Calculated properties

r2SCAN+rVV10 predicts that the band of the C-C stretch of CH bonded to two C and Ru (mixed with the skeletal bend at CH bonded to two C and Ru; bend of CH bonded to two C and Ru; the lower in wavenumber of 2 such; one mode per cell) at the reacting site after the step Ru(chd)(CO)3 → Ru(chd)(CO)2* + CO (chd = 1,3-cyclohexadiene) on Q³ α-cristobalite SiO2(101) surface (4.9 SiOH nm⁻²) (cell covering 1.6 square nanometres) (remark: not checked against measurements; the product may have lower forms) has an out-of-plane IR intensity per cell of 3.3 km/mol.